Simulation summary

Task: estimate the HSE06 + spin-orbit coupling result for Hg0.25Cd0.75S/MgS0.5625Te0.4375 on ZnTe(110).
Answer: conduction band step from Hg0.25Cd0.75S to MgS0.5625Te0.4375 1.678 eV, valence band step from MgS0.5625Te0.4375 to Hg0.25Cd0.75S -0.255 eV, calculated band gap E_g of Hg0.25Cd0.75S 1.308 eV and calculated band gap E_g of MgS0.5625Te0.4375 2.731 eV

Task: estimate the r2SCAN result for AlP(110) with a CuS2 overlayer.
Answer: interfacial energy -1.21 J m⁻²

Task: estimate the r2SCAN+rVV10 with HSE06 band edges result for the Sn(100)/MgTiO3(10−14) (ilmenite type) interface.
Answer: E_c − E_F at the interface 1.12 eV

Q: What does r2SCAN+rVV10 give for the TiAl(101)/Ta-terminated Ta2N(10−11) (ε-Fe2N type) interface?
A: The interfacial separation is 1.61 angstrom.

Task: estimate the r2SCAN result for crystalline Hf3NbN4 on a-HfO2 (remark: a learned potential made the glass; this method failed its lab check).
Answer: gate electrode EWF 3.419 eV

Task: estimate the r2SCAN+rVV10 with HSE06 band edges result for R-3m CaCN2(11-20) on P63/mmc WS2(0001).
Answer: valence band step from WS2 to CaCN2 0.16 eV and conduction band step from WS2 to CaCN2 3.51 eV

Q: What does r2SCAN+rVV10 give for NdTe(100) [Fm-3m] grown on ZnS(110) [F-43m]?
A: The shortest film–substrate distance is 2.70 angstrom and the interface dipole is -1.41 eV.

Q: What does r2SCAN+rVV10 give for ThIr5(10-10) [P6/mmm] grown on AlAs(110) [F-43m] (remark: this method failed a lab check: work of separation)?
A: The work of separation (WoS) is 2.46 J m⁻².

Q: What does r2SCAN give for Fe3Lu on amorphous ZrO2 (remark: a learned potential made the glass; this method failed a lab check: effective work function on HfO₂)?
A: The gate electrode EWF is 3.712 eV.

Task: estimate the r2SCAN+rVV10 result for SrZn2As2(10-11) [P-3m1] grown on MgO(100) [Fm-3m].
Answer: work of separation (WoS) 0.49 J m⁻², shortest film–substrate distance 2.24 angstrom and interface dipole 0.78 eV

Task: estimate the r2SCAN+rVV10 result for Lu2WO6(001) [P2/c] grown on Cu2SnS3(010) [Cc].
Answer: work of separation (WoS) 1.35 J m⁻², shortest film–substrate distance 1.97 angstrom and interface dipole -0.77 eV

Q: What does r2SCAN+rVV10 with HSE06 band edges give for the TaTe4(100) [P4/mcc]/InSe(0001) [R3m] interface (remark: this method failed a lab check: a barrier's change between two metals on one substrate)?
A: The E_c − E_F at the interface is 0.13 eV and the E_F − E_v at the interface is 1.00 eV.

Task: estimate the r2SCAN+rVV10 result for P-4m2 Si3Ge(112) [diamond structure (110)] on I-42d CuGaSe2(110) (remark: not checked against measurements).
Answer: valence band step from CuGaSe2 to Si3Ge 0.13 eV and conduction band step from CuGaSe2 to Si3Ge 0.01 eV

Q: What does r2SCAN+rVV10 with HSE06 band edges give for the SrCaSi(001) [Pnma]/AlP(100) [F-43m] heterointerface?
A: The valence band step from AlP to SrCaSi is 1.39 eV and the conduction band step from AlP to SrCaSi is -0.03 eV.

Q: What does r2SCAN+rVV10 give for PtSi(100) [Pnma] grown on AlP(110) [F-43m] (remark: this method failed a lab check: work of separation)?
A: The work of separation (WoS) is 1.51 J m⁻².

Task: estimate the r2SCAN+rVV10 with HSE06 band edges result for the PdSe(100) [P42/mbc]/BAs(111)B [F-43m] heterointerface.
Answer: valence band step from BAs to PdSe -0.36 eV and conduction band step from BAs to PdSe -1.21 eV

Q: What does r2SCAN+rVV10 give for P-6m2 NbN(10-12) on Fm-3m LaP(100) (remark: this method failed a lab check: work of separation)?
A: The work of separation (WoS) is 2.52 J m⁻².

Task: estimate the r2SCAN+rVV10 with HSE06 band edges result for the K2O(111) [Fm-3m]/BaTe3(100) [P-421m] heterointerface.
Answer: valence band step from BaTe3 to K2O 0.58 eV and conduction band step from BaTe3 to K2O 2.42 eV

Task: estimate the r2SCAN+rVV10 with HSE06 band edges result for the AgScSe2(10-10) [P-3m1]/GeS2(001) [P21/c] heterointerface.
Answer: valence band step from GeS2 to AgScSe2 1.92 eV and conduction band step from GeS2 to AgScSe2 -0.19 eV

Task: estimate the HSE06 + spin-orbit coupling result for In0.75Ga0.25As/In0.6875Ga0.3125P on InP(001).
Answer: conduction band step from In0.75Ga0.25As to In0.6875Ga0.3125P 0.505 eV, valence band step from In0.6875Ga0.3125P to In0.75Ga0.25As 0.376 eV, calculated band gap E_g of In0.75Ga0.25As 0.448 eV and calculated band gap E_g of In0.6875Ga0.3125P 1.329 eV

Task: estimate the r2SCAN+rVV10 result for I-42d MgGeAs2(110) on I-42d AgGaSe2(110).
Answer: interfacial separation energy per unit area 1.28 J m⁻², shortest cross-interface distance d_min 2.40 angstrom and interface dipole -0.25 eV

Q: What does r2SCAN with HSE06 band edges give for Ge(001) with a VRh3 overlayer (remark: this method failed its lab check)?
A: The E_c − E_F at the interface is 0.70 eV and the E_F − E_v at the interface is -0.04 eV.

Q: What does dielectric-dependent PBE0 give for the a-P0.5Ti0.5O1.93N0.21/GaN interface (remark: a learned potential made the glass)?
A: The calculated E_g,ins is 5.542 eV.

Task: estimate the r2SCAN with HSE06 band edges result for InP(001) with a TaCr2 overlayer (remark: this method failed its lab check).
Answer: E_c − E_F at the interface 0.51 eV and E_F − E_v at the interface 0.83 eV